DFT results

LAK on r2SCAN geometries gives a Ga atom (bonded to 5 O; 3.50 Å from the defect) at interstitial H (charge -1; as H on metal; nearest metals In at 1.8 Å, Zn at 2.0 Å, Ga at 2.9 Å, Ga at 3.0 Å and Ga at 3.2 Å) in InGaZnO4 in the amorphous phase (remark: such values missed their lab check; a learned potential made the glass; usually not the lowest form at this charge; includes a lasting rearrangement of the glass) a ⁷¹Ga quadrupolar coupling constant C_Q of 23.0 MHz.